Simulation summary

Q: What does DFT (LDA) give for BaAgSeF (P4/nmm)?
A: The bulk modulus is 72 GPa.

Task: estimate the DFT-HSE06 result for C5Ge4Si7 (Pm).
Answer: computed band gap 0.00 eV

Task: estimate the SevenNet-0 (machine-learned potential) result for Zn5Ir6Al intermetallic (Immm) (-1% uniaxial strain along [100]).
Answer: energy relative to the unstrained cell 0.494 meV/atom and uniaxial stress, positive in tension -1.109 GPa

Q: What does DFT-PBEsol give for Cu5Hg (Cmmm)?
A: The computed band gap is 0.00 eV.

Q: What does DFT-PBEsol give for CdAgSbS4 (I-4)?
A: The lowest optical phonon at the zone centre (negative if imaginary) is 43.66 cm⁻¹.

Q: What does DFT-PBEsol give for ZnV2O6 (Amm2) (remark: doubtful)?
A: The hole mass (harmonic mean over directions) is 1.659 m_e.

Task: estimate the DFT-r2SCAN result for Co2PdSiO4 (Fmm2) (+3% biaxial strain in the (001) plane).
Answer: net moment 0.75 μB/atom

Task: estimate the DFT (LDA) result for indium selenide (InSe) (P63mc).
Answer: computed smallest direct gap 0.237 eV
In experiments on InSe (rhombohedral, R3m), the smallest direct gap is 1.35 eV.

Q: What does vdW-DF-C09 give for scandium bismuth iron oxide (ScBi2FeO6) (R-3) (on the lattice of TiBi2FeO6)?
A: The net moment is 0.48 μB/atom.

Q: What does DFT-HSE06 give for Ta2Pd3Au4 intermetallic (C2/m)?
A: The volume is 16.3 Å³/atom.

Task: estimate the mBEEF result for ZrCoGa5 (P4/mmm) (on the lattice of LuCoGa5).
Answer: density of states within about 0.2 eV of the Fermi level 0.379 states/eV per atom

Q: What does DFT-r2SCAN give for Co3PtCu intermetallic (R3m) (at 10 GPa)?
A: The density of states within about 0.2 eV of the Fermi level is 0.684 states/eV per atom, the spin polarisation near the Fermi level is -60.34 % and the largest spin moment on one atom is 1.945 μB.

Task: estimate the optB88-vdW result for Si4CSn2Ge (P1).
Answer: density of states within about 0.4 eV of the Fermi level 0.278 states/eV per atom

Task: estimate the vdW-DF-cx result for Mo2NiCo intermetallic (P4/mmm) (on the lattice of Mo2RhCo).
Answer: net moment 0.10 μB/atom

Q: What does DFT-r2SCAN give for Pt4Cu2InGa (I4/mmm)?
A: The energy of formation is -0.45 eV/atom.

Task: estimate the DFT-PBEsol result for titanium cobalt silicide (Ti2Co3Si) (P63/mmc).
Answer: energy of formation -0.67 eV/atom

Q: What does MACE-MPA-0 (machine-learned potential) give for W2CrMn (Fm-3m)?
A: The shear modulus (Hill average) is 107.0 GPa, the Young's modulus (Hill average) is 288.4 GPa, the elastic constant C11 is 442.5 GPa, the elastic constant C12 is 252.9 GPa, the elastic constant C44 is 116.0 GPa and the Poisson's ratio (Hill average) is 0.348.

Task: estimate the DFT-PBEsol result for indium copper cobalt antimonide (In3Cu2Co2Sb3) (P3m1).
Answer: bulk modulus 93 GPa

Task: estimate the DFT-r2SCAN result for ScPtCoCu intermetallic (Pmmm).
Answer: computed band gap 0.00 eV

Q: What does WC give for palladium silicide (Pd2Si) (P63/mmc)?
A: The density of states within about 0.2 eV of the Fermi level is 0.458 states/eV per atom.

Q: What does DFT-r2SCAN give for In2AlP3 (I4/mmm)?
A: The density of states within about 0.2 eV of the Fermi level is 0.411 states/eV per atom.

Q: What does HSEsol give for a two-dimensional structure of ordered PbS0.5Se0.5 (-0.8% biaxial strain in its plane)?
A: The computed smallest direct gap is 1.779 eV.

Q: What does RS-DDH give for C34H16 (P21/c) (-0.75% biaxial strain in the (001) plane)?
A: The computed band gap is 2.65 eV.

Q: What does SOGGA give for Rb2KAu3Bi2 intermetallic (R-3m)?
A: The hole mass (harmonic mean over directions) is 0.404 m_e.